Calculated properties

| formula | space group | theory | ΔE$_{f}$ [eV per atom] |
|---|---|---|---|
| monoclinic Mn$_{3}$NaCs$_{2}$F$_{12}$ | C2/m, #12 | PBE | -2.58 |
| NaMn2CrO6 | P63/mcm | r2SCAN+U | -2.04 |
| tetragonal Zn$_{2}$SiS$_{4}$ | I$\bar{4}$2m, #121 | r2SCAN | -0.88 |
| monoclinic AgCsSi$_{2}$Te$_{4}$ | P2/m, #10 | r2SCAN+rVV10 | -0.31 |